First-principles data

Crystal & Space group & Case & Method & Remark & Isotropic part of the ⁸⁹Y hyperfine tensor [MHz] & Axial component b of the ⁸⁹Y hyperfine tensor (where A∥ = a + 2b) [MHz] \\
\hline
cubic yttria & #206 & pair made of F at the O position and an O-site vacancy (FO–VO), charge 0, spin 1/2, about C1 symmetry, nucleus: Y with 5 O at 2.27 to 2.32 Å, 4.05 Å from the atom with the most spin & PBEsol on HSE06 geometries & hardly checked against measurements for such a metal; the orbital term is left out, and may be large; the isotropic part lacks core polarization & -33.5 & -2.27 \\
α-aluminum oxide & #167 & pair made of Mg at the Al position and Y at the Al position (MgAl–YAl), charge +1, spin 1, about C1 symmetry, nucleus: Y with 8 O at 2.07 to 3.04 Å, part of the defect, 3.11 Å from the atom with the most spin & r2SCAN on HSE06 geometries & the isotropic part lacks core polarization & -8.62 & -2.62 \\